Computed values

MgO in Fm-3m by r2SCAN meta-GGA -> mass density 3.60 g/cc, energy relative to competing phases -1570 meV/atom, atomization energy per atom 5.25 eV atom⁻¹; vs measured: density 3.58 g/cm³ (periclase, 298 K), cohesive energy 239 kcal/mol (six-coordinate structure)
LiMg₂₄Zr₄ in I4̄3m, #217 by r2SCAN meta-GGA -> mass density 2.44 g/cc, energy relative to competing phases 86 meV/atom, atomization energy per atom 2.18 eV atom⁻¹, N(EF) 0.33 per eV per atom
Ti₄Ni₄Be₂Si₅ in I4/mmm, #139 by r2SCAN meta-GGA -> mass density 5.26 g/cc, energy relative to competing phases 18 meV/atom, atomization energy per atom 5.25 eV atom⁻¹, N(EF) 0.55 per eV per atom
CaMnN₂ in Fdd2, #43 by r2SCAN meta-GGA -> mass density 4.08 g/cc, atomization energy per atom 4.51 eV atom⁻¹, N(EF) 0.151 per eV per atom